{"compound": "BiAuRb2", "space_group": "Cmcm", "system": "(100)-oriented surface", "method": "DFT (r2SCAN)", "surface energy σ [J/m2]": 0.18}
{"compound": "Zn3Cd2Se5", "space_group": "I-4m2", "method": "hybrid DFT (HSE06)", "calculated smallest direct gap [eV]": 1.88}
{"compound": "TiAlLaSrO6", "space_group": "R3", "method": "DFT (r2SCAN)", "crystallographic density Dx [g/cm³]": 5.80, "E_compound − E_competing phases [meV per atom]": 8, "cohesive energy (E_coh) [eV atom⁻¹]": 6.63}
{"compound": "Cs2Co3FeTe4", "space_group": "P1", "system": "(001) surface", "method": "DFT (r2SCAN)", "surface energy σ [J/m2]": 0.29}
{"compound": "SnCa2S4", "space_group": "P-4", "method": "r2SCAN+rVV10", "bulk modulus [GPa]": 38}
{"compound": "OsRhPb2O6", "space_group": "C2/m", "method": "DFT (r2SCAN)", "crystallographic density Dx [g/cm³]": 10.65, "E_compound − E_competing phases [meV per atom]": 119, "cohesive energy (E_coh) [eV atom⁻¹]": 4.69}
{"compound": "ZnScO2", "space_group": "R3m", "method": "DFT (r2SCAN)", "volume [Å³/atom]": 12.5}
{"compound": "TmWO7P", "space_group": "R-3m", "method": "r2SCAN+rVV10", "volume [Å³/atom]": 15.0}
{"compound": "ZrHfNi2S6", "space_group": "R-3m", "method": "r2SCAN+rVV10", "crystallographic density Dx [g/cm³]": 4.81, "E_compound − E_competing phases [meV per atom]": 142, "cohesive energy (E_coh) [eV atom⁻¹]": 5.24, "electronic DOS g(EF) [per eV per atom]": 0.42}
{"compound": "AuLaO3", "space_group": "Pnma", "method": "G₀W₀@r2SCAN", "calculated smallest vertical QP gap minus fundamental QP gap (G₀W₀ without e–h interaction) [eV]": 0.10}
{"compound": "Cu3Ru3Ti4", "space_group": "Pm", "method": "DFT (r2SCAN)", "highest magnetic moment on any atom [μ_B]": 0.43, "saturation magnetisation μ_0M_s [T]": 0.01, "absolute spin polarisation at the Fermi level [%]": 1, "energy of the lowest non-ferromagnetic order relative to the ferromagnetic state [meV per magnetic atom]": 7}
{"compound": "GaMn2Li2Te5", "space_group": "C2", "method": "DFT (r2SCAN)", "volume [Å³/atom]": 30.6}